DFT results

Compound  Symmetry  Theory  zz component of the In electric-field-gradient tensor in its principal axis system [×10²¹ V/m²]  η_Q(In)  In quadrupolar coupling magnitude [MHz]  Highest-frequency In NQR line [MHz]  zz component of the Ga electric-field-gradient tensor in its principal axis system [×10²¹ V/m²]  η_Q(Ga)
Ag2InGaTe2Se2  #5  r²SCAN+rVV10  1.64  0.52  30.5  4.98  -0.37  0.79